First-principles data

Task: estimate the rev-vdW-DF2 result for an isolated sheet of ordered Sn0.25Ge0.75S0.25Se0.75 (space group R3m, No. 160) (thickness 1 layer).
Answer: mean NN distance 2.612 Å, thickness between the outermost atoms 13.24 Å and a 3.792 Å

Task: estimate the PBEsol result for the (100) surface of SnGeO4 (space group P-421m) (9.2 Å film).
Answer: mean NN distance 1.904 Å, vertical distance between the film's topmost and bottommost nuclei 9.030 Å and smallest interatomic separation 1.821 Å

Q: What does PBE+D3(BJ) give for an isolated sheet of SnPtSe4 (tin platinum selenide) (space group P2/m, No. 10) (thickness 1 layer)?
A: The mean NN distance is 2.558 Å, the thickness between the outermost atoms is 3.038 Å, the a is 3.767 Å and the lattice parameter b is 6.507 Å.

Q: What does PBE give for ordered GaAs0.5Sb0.5(11-20) (space group P3m1, No. 156) (t_film = 6.3 Å)?
A: The mean NN distance is 2.522 Å, the vertical distance between the film's topmost and bottommost nuclei is 4.895 Å and the smallest interatomic separation is 2.447 Å.

Q: What does PBEsol give for the (11-20) surface plane of TiMoN2 (titanium molybdenum nitride) (space group P-6m2, No. 187) (t_film = 8.6 Å)?
A: The mean NN distance is 2.041 Å, the vertical distance between the film's topmost and bottommost nuclei is 7.181 Å and the smallest interatomic separation is 1.934 Å.

Q: What does PBEsol give for the (100) surface plane of GaAl2Sb3 (gallium aluminum antimonide) (space group Imm2, No. 44) (t_film = 6.5 Å)?
A: The mean NN distance is 2.659 Å, the vertical distance between the film's topmost and bottommost nuclei is 4.901 Å and the smallest interatomic separation is 2.642 Å.

Task: estimate the PBE result for the (10-10) surface of wurtzite CdTe (space group P63mc) (16.2 Å film).
Answer: mean NN distance 2.828 Å, vertical distance between the film's topmost and bottommost nuclei 14.03 Å and smallest interatomic separation 2.743 Å

Q: What does PBEsol give for ordered In0.5Ga0.5P0.5As0.5(11-20) (space group P3m1, No. 156) (t_film = 4.1 Å)?
A: The mean NN distance is 2.374 Å, the vertical distance between the film's topmost and bottommost nuclei is 2.866 Å and the smallest interatomic separation is 2.291 Å.